Simulation summary

With r2SCAN+rVV10, we obtain for a Pca2_1 HfO2 (111) slab in vacuum (8 cation layers) (polar axis c, with 1 × (F⁻ added on the positive face and O replaced by F on the negative face) per 45 Å² cell) (remark: not checked against measurements; the k-mesh can miss a band edge) an EA (bulk band edge, positive polar face) of 3.06 eV and a depth of the bulk conduction band minimum below the vacuum level of the negative polar face of 2.21 eV.